compound	space group	case	measured	theory	remark	average electron effective mass [m_0]
orthorhombic CH2ClI	Pna2_1	-0.5% biaxial strain parallel to (001)	-	HSE06+D3(BJ)	-	1.26
rhombohedral bismuth oxyfluoride (BiOF)	R-3m	strained +1.5% in shear between [1-100] and [0001]	-	rVV10	doubtful	0.51
monoclinic CI3F3Si	C2/m	under an applied pressure of 3 GPa	-	r2SCAN+D3(BJ)	doubtful	0.89
rhombohedral KAgC2N2	R-3m	-	-	TASK	-	1.01
Ge2Bi2S5	P-3m1	-	-	DFT-LDA	doubtful: the gap is so narrow that the bands may be inverted	0.19
cubic K3SeO4F	P-43m	-	-	r2SCAN meta-GGA	-	0.63
CaIrO3-type Ga2O3	Cmcm	-	Ga2O3 (β, C2/m): electron mass 0.28 m_e (single crystal, approximate)	GGA-PBEsol	-	0.18
Sc2GaAlN4	I-4	-	-	r2SCAN meta-GGA	-	1.77
trigonal In3Y4BN8	P3m1	under an applied pressure of 5 GPa	-	HSE06 hybrid DFT	-	0.17
monoclinic CaCuSbTe3	P2_1/m	-	-	SG4	-	0.21
hexagonal BaCaPH	P6_3mc	-	-	HSE06 hybrid DFT	-	1.03
monoclinic lutetium hafnate (Lu2Hf2O7)	C2/m	-	-	r2SCAN meta-GGA	-	0.46